DFT results

With HSE06 on r2SCAN geometries, we obtain for an O atom (bonded to 2 In, 1 Ga and 1 Zn; 3.40 Å from the defect) at an O vacancy with one H 2.4 Å away (charge -1; as H on metal; the missing O was bonded to 1 In, 1 Ga and 2 Zn; the metals nearest to the vacant site are In at 1.7 Å, In at 1.9 Å, Ga at 2.5 Å, In at 2.5 Å and In at 3.4 Å) in amorphous 3:2:1 indium-gallium-zinc oxide (remark: such values missed their lab check; a learned potential made the glass; it may ionize in a larger cell; metals trap two of the electrons, and in HSE06 such forms are almost never as stable as charge +1) a C_Q(¹⁷O) of 2.42 MHz.
With HSE06 on r2SCAN geometries, we obtain for an O atom (bonded to 2 In, 1 Ga and 1 Zn; to 2 In and 1 Ga without the defect; 3.02 Å from the defect) at an O vacancy with one H 3.6 Å away (charge -1; as H on metal; the missing O was bonded to 2 In and 1 Ga; the metals nearest to the vacant site are Zn at 1.5 Å, In at 1.9 Å, Zn at 2.1 Å, Zn at 2.6 Å and Ga at 3.0 Å) in amorphous phase of InGaZnO4 (270 K/ps quench) (remark: such values missed their lab check; a learned potential made the glass; metals trap two of the electrons, and in HSE06 such forms are almost never as stable as charge +1; includes a lasting rearrangement of the glass) a C_Q(¹⁷O) of -1.86 MHz.